Within r2SCAN meta-GGA, BaIr2B2 (space group Fddd, No. 70) is found to have an E_form of -0.61 eV/atom.
Within r2SCAN meta-GGA, the (013) surface of GdFeCoNi3 (space group Amm2) is found to have a specific surface energy of 1.97 J/m2.